Pt migration along the fcc Ir Σ11 (113)[11̄0] symmetric tilt GB / RPBE (remark: the same calculation in r2SCAN missed its lab check) / diffusion activation energy along [11̄0], including any defect formation: 2.47 eV / diffusion activation energy along [332̄], including any defect formation: 3.46 eV / activation energy in the easiest direction minus the bulk value: -1.43 eV / effective boundary activation energy with segregation, Qgb + E_seg, minus the bulk activation energy (lowest-Q direction): -1.61 eV
HfO₂ (polar orthorhombic Pca2₁) doped with Ca on 6.25% of the cation sublattice and charge-balanced by vacancies on 3.12% of O sites, (111) film at +2% biaxial strain, one quasi-random Hf30Ca2O62 cell, uniform polarization reversal through the tetragonal structure / r2SCAN+rVV10 (remark: not checked against measurements; the tetragonal structure is distorted) / barrier height for polarization switching: 39.4 meV per formula unit / energy difference between the reversed and initial states at fixed dopant positions: 33.4 meV per formula unit / switched charge density along c divided by two (Ps): 38.7 μC cm⁻² / out-of-plane spontaneous polarization: 21.9 μC cm⁻²